At the DFT-r2SCAN level, fluorine incorporated in place of oxygen in an amorphous oxide of In, Ga and Zn in the atomic ratio 2:3:1 (charge -1, as a fluoride ion, with two electrons trapped near it, with F bonded to Ga at 2.07 Å, In at 2.12 Å) (remark: a learned potential made the glass; the ion has left its site, so it's more like an interstitial near a neutral vacancy) shows a highest harmonic wavenumber of the defect's atoms, with the host held of 389 cm-1 and a Bader charge of that F of -0.80 e.

According to DFT-r2SCAN, interstitial O in amorphous In-Zn oxide (In:Zn = 1:1) (charge -2, as an oxide ion, with O bonded to Zn at 1.89 Å, Zn at 1.93 Å, In at 2.03 Å) (remark: a learned potential made the glass; in a larger cell the conduction band may take its electrons) has a highest harmonic wavenumber of the defect's atoms, with the host held of 654 cm-1 and a Bader charge of that O of -1.30 e.

At the DFT-r2SCAN level, chlorine incorporated in place of oxygen in a low-density amorphous InGaZnO4 network (mass density 5.53 g/cm³) (charge -1, as a chloride ion, with two electrons trapped near it, with Cl bonded to Zn at 2.28 Å, In at 2.53 Å, Zn at 2.65 Å, In at 2.86 Å) (remark: a learned potential made the glass; the ion has left its site, so it's more like an interstitial near a neutral vacancy) shows a highest harmonic wavenumber of the defect's atoms, with the host held of 334 cm-1 and a Bader charge of that Cl of -0.67 e.

According to DFT-r2SCAN, F on O's site in amorphous In2O3 (charge +1, as a fluoride ion, with F bonded to In at 2.17 Å, In at 2.23 Å, In at 2.37 Å, In at 2.64 Å) (remark: a learned potential made the glass) has a highest harmonic wavenumber of the defect's atoms, with the host held of 388 cm-1 and a Bader charge of that F of -0.81 e.

At the DFT-r2SCAN level, interstitial Cl in amorphous In-Zn oxide (In:Zn = 1:3) (charge -1, as a chloride ion, with Cl bonded to Zn at 2.23 Å, Zn at 2.63 Å) (remark: a learned potential made the glass) shows a highest harmonic wavenumber of the defect's atoms, with the host held of 313 cm-1 and a Bader charge of that Cl of -0.69 e.

According to DFT-r2SCAN, one added water molecule (whole or as two hydroxyls) in amorphous In-Ga oxide (In:Ga = 3:1) (charge 0, as two hydroxyls, with O bonded to In at 2.08 Å, In at 2.18 Å, and O bonded to Ga at 2.02 Å, In at 2.11 Å) (remark: a learned potential made the glass) has a highest harmonic wavenumber of the defect's atoms, with the host held of 3517 cm-1 and a mean Bader charge of that O of -1.27 e.

According to DFT-r2SCAN, chlorine incorporated in place of oxygen in an amorphous oxide of In, Ga and Zn in the atomic ratio 4:2:3 (charge -1, as a chloride ion, with two electrons trapped near it, with Cl bonded to In at 2.51 Å, In at 2.53 Å) (remark: a learned potential made the glass; in a larger cell the conduction band may take its electrons) has a highest harmonic wavenumber of the defect's atoms, with the host held of 266 cm-1 and a Bader charge of that Cl of -0.64 e.

At the DFT-r2SCAN level, interstitial Cl in amorphous Ga-Zn oxide (Ga:Zn = 1:5) (charge -1, as a chloride ion, with Cl bonded to Zn at 2.29 Å, Zn at 2.41 Å) (remark: a learned potential made the glass) shows a highest harmonic wavenumber of the defect's atoms, with the host held of 299 cm-1 and a Bader charge of that Cl of -0.69 e.